DFT results

Si(100)-(2×1), with one NH2 and one H on each dimer, and every NH2 on the same side of the row, band of the bend of SiH bonded to three Si (6 modes per cell) at the reacting site before the step N-H* + HfCl4 → N-HfCl3* + HCl, 1.2 nm² cell by r2SCAN+rVV10 → harmonic vibrational frequency (intensity-weighted average) 616 cm^-1, harmonic frequency of the deuterated isotopologue (D replacing H) 455 cm^-1